Simulation summary

When LiFeO2 (Fd-3m, No. 227) (ion: Li, by: vacancy, directions: 1) is calculated with a search for hops corrected in HSE06 (with a learned potential, which alone relaxed some or all structures), the migration barrier for Li by vacancies along the easiest path, by HSE06 is 0.25 eV.
We ran a search for hops corrected in HSE06 (with a learned potential, which alone relaxed some or all structures) on Li4Fe3CrO8 (P-4m2) and found that its migration barrier for Li by vacancies along the easiest path, by HSE06 is 0.84 eV.
When Li7Fe11O20 (C2/m) (ion: Li, by: vacancy, directions: 1) is calculated with a search for hops corrected in HSE06 (with a learned potential, which alone relaxed some or all structures), the migration barrier for Li by vacancies along the easiest path, by HSE06 is 0.06 eV.